With optB88-vdW, we obtain for phenacite (Be2SiO4) an elastic constant C33 of 382 GPa, an elastic constant C44 of 85.8 GPa and an elastic constant C66 of 89.7 GPa. In the lab, it shows a C33 of 391 GPa (phenacite, single crystal, 298 K) and a C44 of 91.4 GPa (phenacite, single crystal, 298 K).

With r²SCAN+D4, we obtain for L12 FeNi3 an elastic constant C33 of 304 GPa, an elastic constant C44 of 151 GPa and an elastic constant C66 of 151 GPa. When FeNi3 (Pm-3m) is measured, the C44 is 124 GPa (298 K).

Calculations on CaZn2 (Imma) with BEEF-vdW yield an elastic constant C33 of 60.4 GPa, an elastic constant C44 of 20.8 GPa and an elastic constant C66 of 15.3 GPa.

With LAK, we obtain for Al an elastic constant C33 of 153 GPa, an elastic constant C44 of 51.1 GPa and an elastic constant C66 of 51.1 GPa. In experiments on it, the C44 is 28 GPa (single crystal, 300 K).